First-principles data

r2SCAN+rVV10 run on cation–anion codoped Pca2₁ ZrO2 (La on 3.12% of cation sites, H on 1.56% of anion sites), σ = 0, one Zr31LaO63H SQS supercell, coherent polarization reversal with polar/spacer layer exchange finished: mean distance moved by the anions relative to the cations = 0.566 angstrom, mean effective charge of an anion over its switching displacement = -1.95 e
r2SCAN+rVV10 run on cation–anion codoped Pca2₁ Hf0.5Zr0.5O2 (Y on 12.5% of cation sites, F on 6.25% of anion sites), σ = 0, one Hf14Zr14Y4O60F4 SQS supercell, coherent polarization reversal with polar/spacer layer exchange finished: mean distance moved by the anions relative to the cations = 0.540 angstrom, mean effective charge of an anion over its switching displacement = -1.89 e
r2SCAN+rVV10 run on Ca/Nb co-substituted Pca2₁ ZrO2 (Ca on 6.25% of cation sites, Nb on 12.5% of cation sites), unstressed, one Zr26Nb4Ca2O64 SQS, uniform polarization inversion, SA-type oxygen displacement across the cation planes, Pbcm structure on the path finished: mean distance moved by the anions relative to the cations = 0.718 angstrom, mean effective charge of an anion over its switching displacement = -2.02 e
r2SCAN+rVV10 run on Al/Nb co-substituted Pca2₁ HfO2 (Al on 6.25% of cation sites, Nb on 6.25% of cation sites), Hf28Al2Nb2O64 SQS (one configuration), (001) film strained biaxially by -2%, collective polarization reversal with role reversal of polar and spacer layers finished: mean distance moved by the anions relative to the cations = 0.559 angstrom, mean effective charge of an anion over its switching displacement = -2.04 e
r2SCAN+rVV10 run on polar orthorhombic (Pca21) HfO2 with Y on 12.5% of the cation sites and compensating vacancies on 3.12% of the O sites, with the dopants filling adjacent cation planes in turn, normal to the polar phase's b axis, Hf28Y4O62 simulation cell under stress-free conditions, homogeneous 180° switching with the roles of the ferroelectric and spacer layers reversed finished: mean distance moved by the anions relative to the cations = 0.479 angstrom, mean effective charge of an anion over its switching displacement = -1.95 e
r2SCAN+rVV10 run on cation–anion codoped Pca2₁ ZrO2 (V on 3.12% of cation sites, N on 1.56% of anion sites), σ = 0, one Zr31VO63N SQS supercell, coherent polarization reversal with polar/spacer layer exchange finished: mean distance moved by the anions relative to the cations = 0.538 angstrom, mean effective charge of an anion over its switching displacement = -1.96 e
r2SCAN+rVV10 run on polar o-phase of ZrO2 (Pca2₁), (011)-oriented layer strained biaxially by -2%, whole-crystal polarization flip where former spacer layers turn polar and former polar layers turn into spacers finished: mean distance moved by the anions relative to the cations = 0.601 angstrom, mean effective charge of an anion over its switching displacement = -1.99 e
r2SCAN+rVV10 run on Zn/Zr co-substituted wurtzite Al0.75Sc0.25N with cation-site fractions of 8.33% Zn and 8.33% Zr, stress-free, one Al28Sc12Zr4Zn4N48 SQS, homogeneous ferroelectric reversal along the path through the layered-hexagonal nonpolar reference finished: mean distance moved by the anions relative to the cations = 1.048 angstrom, mean effective charge of an anion over its switching displacement = -3.02 e
r2SCAN+rVV10 run on O-deficient orthorhombic Pca2_1 ZrO2 with uncompensated vacancies on 1.56% of the O sites, film normal (001), +2% biaxial strain, Zr32O63 supercell, collective polarization reversal by polar-spacer layer role swap finished: mean distance moved by the anions relative to the cations = 0.534 angstrom, mean effective charge of an anion over its switching displacement = -1.91 e
r2SCAN+rVV10 run on Sn-substituted Pca2₁ Hf0.5Zr0.5O2, 6.25% of cation sites, biaxially strained (-2%) (001) film, single Hf15Zr15Sn2O64 SQS, coherent polarization reversal through the tetragonal structure finished: mean distance moved by the anions relative to the cations = 0.599 angstrom, mean effective charge of an anion over its switching displacement = -2.02 e
r2SCAN+rVV10 run on polar orthorhombic (Pca21) ZrO2 with Al on 3.12% of the cation sites and H on 1.56% of the anion sites, stress-free, one quasi-random Zr31AlO63H cell, uniform polarization reversal through the tetragonal structure finished: mean distance moved by the anions relative to the cations = 0.545 angstrom, mean effective charge of an anion over its switching displacement = -1.96 e
r2SCAN+rVV10 run on Zn/Ti co-substituted wurtzite AlN with cation-site fractions of 16.7% Zn and 16.7% Ti, (0001) thin film, in-plane biaxial strain +3%, one Al32Zn8Ti8N48 quasirandom supercell, homogeneous ferroelectric switching along the path through the planar h-BN-like configuration finished: mean distance moved by the anions relative to the cations = 1.022 angstrom, mean effective charge of an anion over its switching displacement = -3.10 e